r2SCAN with spin–orbit coupling predicts that Cu2Y2O2SeS (space group P4mm, No. 99) has a 900 K intrinsic carrier concentration of 1.1e+15 per cm³.

HSE06 with spin–orbit coupling gives In5AgSe8 (space group P-42m, No. 111) a 600 K intrinsic carrier concentration of 5.5e+14 per cm³.

r2SCAN with spin–orbit coupling gives W2Bi3SbO12 (space group P1, No. 1) a 900 K intrinsic carrier concentration of 1.3e+15 per cm³.

r2SCAN with spin–orbit coupling gives ZnK4As2 (space group R-3m, No. 166) (remark: The undoped crystal's own electrons and holes change the coefficient by 10 μV/K or more up to 10¹⁸ per cm³ at 900 K, and the second set's often at heavier doping and lower temperature too. Those values hang on the gap, and on giving electrons and holes the same relaxation time. r2SCAN usually makes a gap too narrow. HSE06 gives these bands a gap of 1.41 eV) a 600 K intrinsic carrier concentration of 1.8e+15 per cm³.

r2SCAN with spin–orbit coupling gives Ti3O3N2 (space group Cm, No. 8) a 900 K intrinsic carrier concentration of 2.2e+15 per cm³.

r2SCAN with spin–orbit coupling predicts that VSrAsO6 (space group P-31c, No. 163) (remark: The holes are so heavy that they may hop rather than move in bands, which the calculation assumes) has a 900 K intrinsic carrier concentration of 4.6e+15 per cm³.

HSE06 with spin–orbit coupling predicts that MgP2 (space group Cmce, No. 64) has a 600 K intrinsic carrier concentration of 6.2e+13 per cm³.

r2SCAN with spin–orbit coupling predicts that CuAgBa2S2F2 (space group P-4m2, No. 115) has a 900 K intrinsic carrier concentration of 8.5e+14 per cm³.